{"formula": "tetragonal Al₂MnSi", "sg": "P4₂nm, no. 102", "xc": "r²SCAN", "shear modulus [GPa]": 53, "Young's modulus [GPa]": 139}
{"formula": "LaYZnAl3", "sg": "R3m", "case": "spin-orbit: if heavy", "xc": "phonons alone in r²SCAN, at 300 K", "phonon-limited resistivity at 300 K in r2SCAN, with any correction for spin-orbit coupling [μΩ cm]": 40.41, "mean free path of electrons at 300 K in r2SCAN, with any correction for spin-orbit coupling [nm]": 4.8}
{"formula": "GaAl2N3", "sg": "Cm", "xc": "HSE06 with spin-orbit coupling where it matters, averaged at 300 K, over all directions", "mean hole mass in HSE06 [mₑ]": 1.85}
{"formula": "Sr2FeUO6", "sg": "P21/c", "xc": "r²SCAN+U", "density [g/cm³]": 6.68, "energy above competing phases [meV/atom]": 19}
{"formula": "pyrite-type MgSe₂", "xc": "strained cells' levels (r²SCAN, without spin-orbit coupling)", "holes' deformation potential [eV]": 1.4}
{"formula": "rhombohedral CuGePSe", "sg": "R3m, no. 160", "xc": "linear response in r²SCAN", "electron-phonon coupling λ": 0.14}
{"formula": "CeSc2S4", "sg": "Cmcm", "case": "(023) surface", "xc": "r²SCAN", "surface energy [J/m2]": 0.74}
{"formula": "D019 SnFe₃(112̄0) slab", "sg": "P6₃/mmc, no. 194", "xc": "r²SCAN", "work function [eV]": 4.15}
{"formula": "RbMo3Br7", "sg": "Cc", "xc": "r²SCAN+U+rVV10", "density [g/cm³]": 4.54, "energy above competing phases [meV/atom]": 262}
{"formula": "delta-Gd₂Si₂O₇", "sg": "Pnma, no. 62", "xc": "r²SCAN", "remark": "the magnetic order is undecided", "largest atomic moment [μB]": 6.85, "magnetisation [T]": 0.00, "lead of parallel spins over the best other order [meV per magnetic atom]": -1}
{"formula": "monoclinic FeSi₃", "sg": "P2₁/m, no. 11", "xc": "r²SCAN", "rise of the highest Raman-active line for 1% of linear compression [cm⁻¹]": 21.6}
{"formula": "trigonal GaSiS₃", "sg": "P3̄1m, no. 162", "xc": "ensemble Monte Carlo (on r²SCAN's valleys corrected by HSE06)", "remark": "with couplings borrowed from higher states", "drift velocity of electrons at 100 kV/cm [10⁷ cm/s]": 0.44}